DFT results

CaCoGeH (#129) by r²SCAN -> net magnetic moment 0.0 μB per atom